Computed values

Formula; Symmetry; System; Theory; Remark; Result
wurtzite GaN; P63mc; Ge on Ga's site next to Mg on Ga's site, charge 0, C1 symmetry, local vibrational mode: the 4th highest of 4, in a phonon gap; DFT-r2SCAN; its lab check passed, but had no case like this; change in harmonic vibrational wavenumber when magnesium-26 replaces magnesium-24 in the defect center -5.2 cm⁻¹
baddeleyite (zirconia); -; Nb atom occupying a Zr lattice site complexed with a C atom occupying an O lattice site, charge +3, at a 3-fold site of O, C1 symmetry, local vibrational mode: the only one; DFT-r2SCAN; its lab check passed, but had no case like this; harmonic vibrational frequency shift on substituting ¹³C for the defect's ¹²C -26.8 cm⁻¹